Simulation summary

formula; symmetry; system; theory; result
Ga2PAs; P3m1; +1.6% uniaxial strain along [0001], other dimensions held; PET-OMat-S+D3(BJ) (machine-learned potential); "strain energy per atom 2.770 meV per atom; applied uniaxial stress (σ > 0 for tension) 2.520 GPa"
monoclinic ordered Sn₀.₂₅Ge₀.₃₇₅Si₀.₃₇₅; No. 8; -; DFT (PBEsol); electronic density of states near the Fermi level (within about 0.4 eV) 0.068 states/eV per atom